{"formula": "GaDy", "sg": "Cmcm", "xc": "r2SCAN", "states at the Fermi level [per eV per atom]": 0.55}
{"formula": "WSnSrO₆", "sg": "P3̄1c", "xc": "HSE06", "calculated least direct gap [eV]": 4.18, "calculated band gap with spin-orbit coupling [eV]": 4.07, "calculated least direct gap with spin-orbit coupling [eV]": 4.15}
{"formula": "Nb₃PuK₂O₁₂", "sg": "R3̄m", "xc": "r2SCAN", "sizes of spin moments (with spin-orbit coupling, Pu) [μB]": 1.08}
{"formula": "Ga₁₂SrO₁₉", "sg": "P6₃mc", "xc": "r2SCAN", "mean Bader charge (Sr) [e]": 1.67, "mean Bader charge (Ga) [e]": 1.99, "mean Bader charge (O) [e]": -1.34}
{"formula": "GaHg₃Br", "sg": "C2", "xc": "r2SCAN+rVV10", "field gradient Vzz (Ga) [×10²¹ V/m²]": -8.22, "field gradient's asymmetry (Ga)": 0.50, "quadrupole coupling size (Ga) [MHz]": 34.0, "highest NQR line (Ga) [MHz]": 17.7, "field gradient Vzz (Br) [×10²¹ V/m²]": 20.0, "field gradient's asymmetry (Br)": 0.37}
{"formula": "Tl3PmY2S6", "sg": "C2/m", "xc": "r2SCAN+rVV10 shifted to the HSE06 gap", "refractive index at long wavelengths": 2.58, "electronic permittivity": 6.65, "refractive index at 589 nm": 2.76, "birefringence at long wavelengths": 0.070, "birefringence at 589 nm": 0.090, "onset of direct absorption at 1 per μm [eV]": 3.14}
{"formula": "Sn₂Ag₄Ca₃", "sg": "C2/m", "xc": "r2SCAN", "mean Bader charge (Ca) [e]": 1.40, "mean Bader charge (Ag) [e]": -0.73, "mean Bader charge (Sn) [e]": -0.65}
{"formula": "TaNiO₄", "sg": "I4₁md", "xc": "r2SCAN+U", "mean Bader basin volume (Ni) [Å³]": 7.7, "mean Bader basin volume (Ta) [Å³]": 8.9, "mean Bader basin volume (O) [Å³]": 11.9}
{"formula": "OsCrTlO₆", "sg": "P312", "xc": "r2SCAN", "nearest neighbours (Os–O) [Å]": 1.92, "nearest neighbours (Cr–O) [Å]": 1.94, "nearest neighbours (Tl–O) [Å]": 2.31}
{"formula": "Sc₂MnCoO₆", "sg": "P2₁/c", "xc": "r2SCAN+U", "bulk over shear modulus": 2.24, "longitudinal sound speed [km/s]": 7.79, "transverse sound speed [km/s]": 4.12, "mean sound speed [km/s]": 4.61, "Debye temperature [K]": 636, "minimum lattice thermal conductivity [W/(m K)]": 1.9}
{"formula": "MnZnO₃", "sg": "R3̄", "xc": "r2SCAN+U", "electron density of states mass [m_e]": 4.7, "effective density of conduction states at 300 K [per cm³]": 2.5e+20, "distance to the next conduction band of its spin [eV]": 0.26, "distance to the conduction bottom of the other spin [eV]": 0.76, "hole mass [m_e]": 2.9, "hole density of states mass [m_e]": 5.8}
{"formula": "K3SmAc2S6", "sg": "C2/m", "xc": "r2SCAN+rVV10", "mean Bader basin volume (K) [Å³]": 21.6, "mean Bader basin volume (Sm) [Å³]": 18.5, "mean Bader basin volume (Ac) [Å³]": 24.8, "mean Bader basin volume (S) [Å³]": 36.6}